r2SCAN run on InAl3As4 (space group P-43m), Nb(In) center, alloy with an ordered atomic arrangement finished: r_min(Nb–As), charge state q = +2 = 2.51 Å, Nb dopant offset from the lattice site at q = +2 = 0.02 Å, r_min(Nb–As), charge state q = +1 = 2.54 Å, Nb dopant offset from the lattice site at q = +1 = 0.01 Å, r_min(Nb–As), charge state q = 0 = 2.57 Å, Nb dopant offset from the lattice site at q = 0 = 0.01 Å